Simulation summary

orthorhombic N2 O1 Si2 (Cmc21) by HSE06@PBE → computed energy band gap 6.5 eV
orthorhombic Hf3 O8 W1 (C222) by PBEsol (remark: doubtful) → density of states within about 0.4 eV of the Fermi energy 0.498 states/eV per atom